Computed values

We ran r²SCAN on a (021)-oriented surface of CeOSi (space group Cmcm, no. 63) and found that its surface energy per unit area is 0.9 J m⁻².
When a (111)-oriented surface of FeRe<sub>3</sub> (space group I4/mmm, no. 139) is calculated with r²SCAN, the surface energy per unit area is 3.1 J m⁻².
When a (10-11)-oriented surface of Al<sub>2</sub>Hf<sub>6</sub>Pt (space group P-62m, no. 189) is calculated with r²SCAN, the surface energy per unit area is 2.1 J m⁻².
We ran r²SCAN on a (010)-oriented surface of O<sub>7</sub>Pb<sub>4</sub>Rb<sub>2</sub> (space group P-1, no. 2) and found that its surface energy per unit area is 0.3 J m⁻².
When a (011)-oriented surface of Bi<sub>2</sub>Cs<sub>2</sub>O<sub>5</sub> (space group Imma, no. 74) is calculated with r²SCAN, the surface energy per unit area is 0.3 J m⁻².
We ran r²SCAN on the (010) surface of Pb2P3O10 (space group Cm) and found that its surface energy per unit area is 0.4 J m⁻².
We ran r²SCAN on the (110) surface of Bi2Ir2O7 (space group Fd-3m) and found that its surface energy per unit area is 1.3 J m⁻².
When the (113) surface of Fe5Ni6Ge (space group P4/mmm) is calculated with r²SCAN, the surface energy per unit area is 2.0 J m⁻².
When a (01-13)-oriented surface of Ni<sub>7</sub>O<sub>16</sub>Ti (space group P-3m1, no. 164) (without spin polarization) is calculated with r²SCAN+U+rVV10 (remark: may be polar), the surface energy per unit area is 1.1 J m⁻².
We ran r²SCAN on a (110)-oriented surface of Co<sub>4</sub>Ga<sub>13</sub> (space group C2/m, no. 12) (without spin polarization) and found that its surface energy per unit area is 0.7 J m⁻².
We ran r²SCAN on a (10-11)-oriented surface of In<sub>2</sub>SSc<sub>2</sub> (space group R-3m, no. 166) and found that its surface energy per unit area is 0.8 J m⁻².
When a (10-13)-oriented surface of Ir<sub>2</sub>MoTi<sub>3</sub> (space group P-3m1, no. 164) is calculated with r²SCAN, the surface energy per unit area is 2.9 J m⁻².
When a (11-20)-oriented surface of Nb<sub>4</sub>Ru (space group R-3m, no. 166) is calculated with r²SCAN, the surface energy per unit area is 2.5 J m⁻².
We ran r²SCAN on a (11-1)-oriented surface of Ga<sub>31</sub>O<sub>48</sub>Sb (space group P1, no. 1) and found that its surface energy per unit area is 1.3 J m⁻².
We ran r²SCAN+rVV10 on the (11-20) surface of Cs3AgSe2 (space group R-3c) and found that its surface energy per unit area is 0.2 J m⁻².
When a (111)-oriented surface of CeMg<sub>2</sub>Rh (space group Cmcm, no. 63) is calculated with r²SCAN (remark: perhaps lowered by a distortion), the surface energy per unit area is 1.0 J m⁻².
When a (311)-oriented surface of IrOsSc<sub>2</sub> (space group Fm-3m, no. 225) is calculated with GGA-PBEsol, the surface energy per unit area is 2.3 J m⁻².
We ran r²SCAN on a (001)-oriented surface of AuGdMg<sub>2</sub> (space group Cmcm, no. 63) and found that its surface energy per unit area is 1.0 J m⁻².
When the (0001) surface of Rh36PtSn23 (space group R3) is calculated with r²SCAN, the surface energy per unit area is 1.2 J m⁻².
We ran r²SCAN+rVV10 on a (101)-oriented surface of Bi<sub>7</sub>Ge<sub>8</sub>TaTe<sub>20</sub> (space group Cm, no. 8) (remark: may be polar) and found that its surface energy per unit area is 0.4 J m⁻².
We ran r²SCAN on a (104)-oriented surface of AlCu<sub>3</sub> (space group P4/nmm, no. 129) and found that its surface energy per unit area is 1.4 J m⁻².
When the (10-2) surface of Magnéli phase V5O9 (space group P-1) is calculated with r²SCAN+rVV10, the surface energy per unit area is 1.2 J m⁻².
We ran r²SCAN+rVV10 on the (001) surface of Cu2CdGeS4 (space group I-42m) (remark: may be polar) and found that its surface energy per unit area is 1.3 J m⁻².
When a (101)-oriented surface of Sr-åkermanite (strontium magnesium disilicate) is calculated with r²SCAN, the surface energy per unit area is 1.1 J m⁻².
We ran r²SCAN+rVV10 on the (001) surface of ScCuIn2 (space group I4/mmm) and found that its surface energy per unit area is 1.1 J m⁻².
We ran r²SCAN on a (20-21)-oriented surface of GaHfPd<sub>2</sub> (space group P6<sub>3</sub>/mmc, no. 194) and found that its surface energy per unit area is 1.9 J m⁻².
We ran r²SCAN on the (112) surface of Ca15MgGe16N32 (space group I-4) (remark: may be polar) and found that its surface energy per unit area is 1.8 J m⁻².
When the (10-10) surface of NiAuIn2 (space group P-3m1) (no spin) is calculated with RPBE, the surface energy per unit area is 0.5 J m⁻².
When a (20-1)-oriented surface of Ga<sub>3</sub>Ni<sub>2</sub>Sr<sub>3</sub> (space group C2/m, no. 12) (without spin polarization) is calculated with r²SCAN, the surface energy per unit area is 0.7 J m⁻².
We ran r²SCAN on a (10-14)-oriented surface of CaOY<sub>2</sub> (space group R-3m, no. 166) and found that its surface energy per unit area is 0.8 J m⁻².
We ran r²SCAN on the (103) surface of La2InO2 (space group I4/mmm) and found that its surface energy per unit area is 0.7 J m⁻².
We ran r²SCAN on a (010)-oriented surface of ordered IrSb<sub>0.125</sub>As<sub>2.875</sub> (space group Pm, no. 6) (remark: may be polar) and found that its surface energy per unit area is 1.2 J m⁻².